Calculated properties

[ωB97M-V/SMD//B3LYP-D4] first intermediate in the aqueous cleavage of the Si-N bond of Si(OH)3-N(SiH3)2 (a cluster model of silicon nitride) by F⁻ with NH4⁺, 3 further explicit waters, etchant at 1 mol/L, its parts already together, associative path; at this point: adduct: Si-N Wiberg bond order (bond to the leaving group) = 0.69, intrinsic atomic orbital charge on the central Si = 1.86 e, intrinsic atomic orbital charge on the leaving N = -1.33 e, Si-F Wiberg bond order (new bond) = 0.45